When one triplet O2 molecule in ZrO2 glass (saddle point at a single cell's diffusion bottleneck, whose center is 0.95 Å from the closest atom of the guest-free glass, closest contact d(O–Zr) = 2.18 Å) is calculated with r2SCAN+rVV10 (remark: a learned potential made the glass; bonds of the glass change; the search can miss sites where the gas takes an electron or reacts; for the intact gas, which may also react with the glass; the gas reacts beyond the saddle; a structure isn't fully relaxed; the gas is partly an ion, which semilocal DFT favours; some of the gas's spin passes to the glass; the top is approximate, as no saddle converged), the total Bader charge of the molecule is -0.92 e, the on-molecule spin as a fraction of the free-molecule spin (S/S_free) is 0.38, the guest molecule bond length is 1.379 Å, the max. glass-atom displacement is 2.03 Å and the glass strain energy is 4.14 eV. We ran LAK on r2SCAN geometries on an O atom (bonded to 2 In and 1 Ga; 3.58 Å from the defect) at an O vacancy (charge 0; the missing O was bonded to 1 In and 2 Ga; nearest metals Ga at 1.5 Å, Ga at 1.7 Å, In at 2.7 Å, Ga at 3.3 Å and Zn at 3.6 Å) in a-In–Ga–Zn–O with cation ratio In:Ga:Zn = 3:2:1 (remark: such values missed their lab check; a learned potential made the glass) and found that its ¹⁷O QCC (C_Q) is 3.96 MHz. When a nearest-neighbor Ca(Hf)–Ta(Hf) pair in monoclinic hafnium oxide (charge -2, spin 1/2, about C1 symmetry, nucleus: Ta with 7 O at 1.96 to 2.26 Å, part of the defect and with the most spin) is calculated with HSE06, the N↑ − N↓ in the atom's Voronoi cell is 0.668 electrons, the atomic s spin population ρs (PAW sphere) is 0.080 electrons, the net p-electron spin within the atom's projector augmented-wave sphere is 0.001 electrons, the Nd↑ − Nd↓ in the atom's PAW sphere is 0.661 electrons and the f-electron spin density integrated over the atomic PAW sphere is 0.001 electrons. We ran r2SCAN on a nearest-neighbor Ge(Al)–H(i) pair in AlN (aluminum nitride) (charge 0, Cs symmetry, local vibrational mode: the 2nd highest of 3) and found that its wave number within the harmonic approximation is 1616 cm^-1 and its harmonic LVM frequency ω after D-for-H substitution at the defect is 1166 cm^-1. When an O atom (bonded to 1 Ga and 2 Zn; to 1 Ga and 3 Zn without the defect; 2.14 Å from the defect) at an O vacancy (charge +2; the missing O was bonded to 3 Zn; nearest metals Zn at 1.8 Å, Zn at 1.9 Å, Ga at 3.0 Å, Ga at 3.1 Å and Ga at 3.2 Å) in amorphous Ga-Zn oxide (Ga:Zn = 1:2) is calculated with LAK on r2SCAN geometries (remark: such values missed their lab check; a learned potential made the glass; includes a lasting rearrangement of the glass), the ¹⁷O QCC (C_Q) is 4.41 MHz. When gaseous InH3(C2H4) (name: (ethylene)trihydridoindium) is calculated with binary-encounter-Bethe (BEB) theory on G0W0 levels//ωB97X-D3(BJ) (remark: not checked against measurements), the position of the maximum in the electron ionisation cross-section is 71 eV. When Ti(N(CH3)2)4* → Ti(N(CH3)2)3* + N(CH3)2* on Si-terminated C54-TiSi2(111) with 5.5 I nm⁻² preadsorbed (1.82 nm² of surface per periodic cell) is calculated with r2SCAN+rVV10//rev-vdW-DF2 (remark: the same calculation in rev-vdW-DF2 missed its lab check on clean surfaces' barriers; the barrier may be too high, as the path starts above the reactants' lowest state; the layer rearranges into a higher form than its reference, and a lower one may exist), the activation energy (Ea) relative to the adsorbed reactant state is 0.31 eV. We ran r2SCAN on an In atom (bonded to 6 O; 3.20 Å from the defect) at interstitial H (charge -1; as H on metal; nearest metals In at 1.9 Å, Zn at 2.0 Å, In at 2.2 Å, In at 3.2 Å and In at 3.2 Å) in amorphous In-Zn oxide (In:Zn = 1:2) (remark: such values missed their lab check, which had only other elements; a learned potential made the glass; usually not the lowest form at this charge; the sign means little, as η is near 1) and found that its QCC C_Q for In-115 is 201 MHz and its quadrupolar asymmetry parameter ηQ is 0.91. When a nearest-neighbor As(N)–Ca(Ga) pair in GaN (gallium nitride) (minimum-energy configuration at every charge state) is calculated with HSE06 (remark: not checked against measurements), the lowest principal elastic dipole moment at charge 0 (positive sign: defect expands the lattice) is 20.8 eV, the P2 (q = 0), elastic dipole tensor eigenvalue with P1 ≤ P2 ≤ P3 (positive for expansion) is 39.5 eV and the elastic dipole tensor, max. principal value (q = 0, > 0 for expansion) is 39.5 eV. When the 13 O atoms (those within 4 Å of the defect) at interstitial H (charge -1; as H on metal; nearest metals Ga at 1.6 Å, In at 2.5 Å, In at 2.8 Å, In at 3.0 Å and Ga at 3.2 Å) in amorphous In-Ga oxide (In:Ga = 2:1) is calculated with r2SCAN (remark: not checked against measurements; a learned potential made the glass; usually not the lowest form at this charge; without the cell's charged background, about 0.2 eV higher per unit of positive charge), the mean O 1s ΔBE (initial state, same atoms, defective minus defect-free) is -0.18 eV. We ran r2SCAN on HSE06 geometries on a nearest-neighbor H(i)–H(i) pair in rutile titanium dioxide (charge 0, spin 1, about C1 symmetry, nucleus: O with 3 Ti at 1.87 to 2.03 Å, 7.12 Å from the atom with the most spin) (remark: the sign means little, as η is near 1) and found that its e²qQ/h for ¹⁷O is 1.27 MHz. When an O atom (bonded to 2 Ga and 2 Zn; 3.73 Å from the defect) at an O vacancy holding one H (charge +1; as H on metal; the missing O was bonded to 1 Ga and 3 Zn; nearest metals Zn at 1.9 Å, Ga at 2.0 Å, Zn at 2.0 Å, Zn at 2.4 Å and Zn at 3.1 Å) in amorphous Ga-Zn-O with Ga:Zn = 1:5 is calculated with LAK on r2SCAN geometries (remark: such values missed their lab check; a learned potential made the glass), the ¹⁷O QCC (C_Q) is 4.12 MHz.